## Ti4Nb2HgSn (space group Pmmm)
r2SCAN meta-GGA results
average volume per atom: 17.9 Å3/atom

## Cs$_2$NaTiF$_6$ (space group No. 225)
r2SCAN meta-GGA results
D$_{calc}$: 4.45 g/cm³
energy relative to the most stable decomposition products: -46 meV atom⁻¹
atomisation energy per atom: 4.59 eV per atom